Simulation summary

When MgBeSe2 in I-42d is calculated with SG4, the static dielectric constant is 8.2.
We ran DFT-r2SCAN on ScAlSi2O7 in C2 (using the LuAlSi2O7 cell parameters) and found that its static dielectric constant is 13.2.
When Ca3BBiO3 in P63/mmc is calculated with r2SCAN+D4, the static dielectric constant is 12.7.
When Cs2YLuS4 in P-3m1 (using the Cs2LaLuS4 cell parameters) is calculated with r2SCAN+D3(BJ)-ATM, the static dielectric constant is 12.5.
We ran DFT-PBEsol on Cs2Sn2O3 in R-3m (remark: doubtful) and found that its static dielectric constant is 10.7.
When Mg4SiGe3N8 in P1 is calculated with DFT-PBEsol, the static dielectric constant is 9.1.
When ordered AlP0.2As0.8 in I-4m2 is calculated with DFT-PBEsol, the static dielectric constant is 11.3.
When vacancy-ordered double perovskite Rb2SnCl6 is calculated with DFT-r2SCAN, the static dielectric constant is 6.4.